Calculated properties

| compound | symmetry | case | method | EA [eV] |
|---|---|---|---|---|
| MgCd2S3 | Cmc21 | (100) surface, 18.4 Å film | HSEsol+SOC | 4.0 |